First-principles data

Formula, Symmetry, Case, Method, Remark, Result
"amorphous HfO₂ with 6.7 × 10¹⁴ OH cm⁻² originally, after conversion of 1.7 × 10¹⁴ cm⁻² of them to F", -, "reaction OH(surface) + HF(g) → F(surface) + H2O(g), 1.20 nm² cell", HSE06//r²SCAN+rVV10, not checked against measurements; one patch of a glass that a learned potential made, "coverage-averaged reaction energy, 0 → this coverage -0.65 eV; avg. reaction energy, initial coverage 0.8 nm⁻², final coverage as stated -0.54 eV"
SiMe4 adsorbed on bare Co(0001), -, "coverage 1.19 per nm², intact", r²SCAN+rVV10, -, "surface distortion energy 0.00 eV; deformation energy of the adsorbate 0.01 eV; interaction energy of the deformed adsorbate and surface -0.48 eV; ΔE_c,nl on adsorption (nonlocal dispersion term) -0.38 eV"
gas-phase dissociation ZnMe(OSiMe3)⁺ → Zn(OSiMe3) + CH3⁺, -, -, ωB97M-V//ωB97X-D3(BJ), not checked against measurements, energy of dissociation at 0 K 4.29 eV
amorphous Ta₂O₅ with 4.7 OH/nm², -, "MoO2Cl2 adsorbed, 1.27 nm² cell", transition-state theory on ωB97M-V//r²SCAN+rVV10, not checked against measurements; includes a surface proton's move; one patch of a glass that a learned potential made; the slab has a lower form, "molecular desorption activation energy from the local Arrhenius slope at 250 °C 1.54 eV; 150 °C rate constant for desorption as the intact molecule, as log10(k/s⁻¹) 0.3; 250 °C rate constant for desorption as the intact molecule, as log10(k/s⁻¹) 3.8; 350 °C rate constant for desorption as the intact molecule, as log10(k/s⁻¹) 6.2; 450 °C rate constant for desorption as the intact molecule, as log10(k/s⁻¹) 7.9"
"hydroxylated anatase TiO2(001), with 4.7 terminal OH per nm²", -, "reaction (O)2TiCl2* + H2O → (O)2TiCl(OH)* + HCl (co-reactant's ligand exchange; following O-H* + TiCl4 → O-TiCl3* + HCl and then O-H* + O-TiCl3* → (O)2TiCl2* + HCl; the grafted Ti is bonded to two O of the surface), 1.28 nm² cell", transition-state theory on ωB97M-V//r²SCAN+rVV10, r2SCAN+rVV10 missed its lab check on barriers; the products lie above the transition state, "log10(rate/s⁻¹) per free site from the gas at 1 Torr, 100 °C 0.4; log10(rate/s⁻¹) per free site from the gas at 1 Torr, 200 °C 0.5; log10(rate/s⁻¹) per free site from the gas at 1 Torr, 300 °C 0.6; log10(rate/s⁻¹) per free site from the gas at 1 Torr, 400 °C 0.7; log₁₀ of the first-order rate constant for reaction from the adsorbed state, in s⁻¹, at 100 °C 4.2; log₁₀ of the first-order rate constant for reaction from the adsorbed state, in s⁻¹, at 200 °C 6.0"
TaBr₂/TaSi₂(101̄2) (Si-terminated), -, -, rev-vdW-DF2, this method missed its lab check, "E_f [reference phases: Ta(s), HBr(g), H₂(g)] -3.12 eV"
MoP, P6̄m2, "free-standing (0001) nanofilm (thickness 1.75 nm), 11 atomic layers, both faces Mo-terminated", DFT (r2SCAN), -, relaxed interlayer distance between layers 1 and 2 from the top 1.392 Å; relaxed interlayer distance between layers 2 and 3 from the top 1.687 Å; relaxed interlayer distance between layers 3 and 4 from the top 1.574 Å
gas-phase reaction SiCl3(CH2CH2CH3) + cyclo[OSiH2OSiH2] → SiCl2(CH2CH2CH3)(OSiH2OSiH2Cl), -, second reactant: a molecular model of a siloxane ring of two Si; surface modeled: silica, PW6B95-D3(BJ)//ωB97X-D3(BJ), not checked against measurements, ΔH‡(298 K) relative to separated reactants on the singlet surface 26.7 kJ mol⁻¹
gaseous Ru(dmpd), -, "name: (2,4-dimethylpentadienyl)ruthenium", PBE0-D3(BJ)//ωB97X-D3(BJ), -, ΔE_el(doublet → quartet) 0.24 eV
"(Al, W) co-doped monoclinic Hf₀.₅Zr₀.₅O₂ (P21/c) with 6.25% Al and 3.12% W on the cation sites", -, "stress-free, one quasi-random Zr15Hf14Al2WO64 cell", hybrid DFT (HSE06), -, average clamped static dielectric constant 18.7; lowest eigenvalue of the clamped static dielectric tensor 15.7; middle eigenvalue of the static dielectric tensor at fixed strain 19.2; highest principal static k value at fixed strain 21.2
N on O's site in amorphous In-Zn oxide (In:Zn = 5:1), -, "at an O site originally bonded to Zn at 1.97 Å, Zn at 2.01 Å, In at 2.16 Å, In at 2.18 Å", HISS, "a learned potential made the glass; not checked against measurements, and a related check on crystals missed; one site in one model", "V_O filling energy per ½N₂ (charge 0 vacant, -1 occupied, ε_F at the CBM, negative if energy is released) -0.50 eV; V_O filling energy per ½N₂ (charge +2 vacant, -1 occupied, ε_F at the CBM, negative if energy is released) 0.29 eV"
gas-phase Si₂H₆ activation by Co(CO)₃ through oxidative addition to yield Co(SiH₃)₂(CO)₃, -, -, transition-state theory with Eckart tunneling on ωB97M-V//ωB97X-D3(BJ), "this method missed its lab check on rates; overstated, as the saddle lies below the reactants; may be far slower at low pressure", "log10 P_rxn (per collision, T = 100 °C, high-pressure limit) -2.2; log10 P_rxn (per collision, T = 200 °C, high-pressure limit) -2.8; log10 P_rxn (per collision, T = 300 °C, high-pressure limit) -3.1; log10 P_rxn (per collision, T = 400 °C, high-pressure limit) -3.4"
antipolar o-HfO₂ (Pbca) with 12.5% of cation sites occupied by La and 12.5% by Ta, -, "stress-free, one quasi-random Hf24La4Ta4O64 cell", r²SCAN+rVV10, -, volume/cation 34.08 Å^3
gas-phase reaction PCl → P + Cl, -, -, a collision-limit estimate on CCSD(T)//PBE0-D3(BJ), not checked against measurements, "log10(k∞,max/s⁻¹) at 200 °C -19.1; log10(k∞,max/s⁻¹) at 300 °C -13.2; log10(k∞,max/s⁻¹) at 400 °C -9.0"
gas-phase dissociation AlMe2(SiH3)⁺ → AlMe(SiH3) + CH3⁺, -, -, ωB97M-V//ωB97X-D3(BJ), not checked against measurements, energy of dissociation at 0 K 4.91 eV
interstitial H near the interface of amorphous SiO2 on amorphous InGaZnO4 (model 2), -, "0.9 Å into the amorphous SiO2 from interface 2, bonded to 1 O at charge +1, bonded to 1 Zn at charge -1, Fermi level at the VBM of amorphous InGaZnO4, against H2 molecules", HISS, one site in one model; not checked against measurements, defect formation energy E_f for q = 0 2.29 eV; defect formation energy E_f for q = -1 4.41 eV